Computed values

Calculations on a C atom (in C3H8N; bonded to 3 H and N) of reacted Zr(NEtMe)4 (split into C9H24N3Zr (on O and Si) and C3H8N (on Si)) on SiO<sub>2</sub> (amorphous, dried, strained and exposed Si, free OH: 1.4/nm²) (coverage 0.69 per nm²) with PBEsol ΔSCF on r²SCAN+rVV10 geometries (remark: not checked against measurements; one small patch, and a learned potential made the glass; the surface is metastable, as it has a lower form; other products may be lower) yield a C 1s binding energy minus that of C bonded to 3 H and N in gas-phase Zr(NEtMe)4 of -0.52 eV.